pair of neutral Sc and Hg atoms in vacuum, in the lowest electronic state located by scalar-relativistic r2SCAN → highest occupied orbital energy (1.3 Å apart) -3.25 eV, highest occupied orbital energy (1.4 Å apart) -3.27 eV, highest occupied orbital energy (1.5 Å apart) -3.16 eV, highest occupied orbital energy (1.6 Å apart) -4.03 eV, highest occupied orbital energy (1.8 Å apart) -3.74 eV, highest occupied orbital energy (2 Å apart) -3.58 eV
trinickel aluminide (No. 221), V_Ni–F complex, F coordination: 1 Al + 2 Ni by r2SCAN+rVV10 on rescaled r2SCAN geometries (remark: not checked against measurements; run without spin, though r2SCAN would give the crystal moments) → binding energy of interstitial F to the vacancy (positive if they attract, without zero-point energy) 2.50 eV, binding energy of interstitial F to the vacancy (positive if they attract, with zero-point energy from r2SCAN) 2.54 eV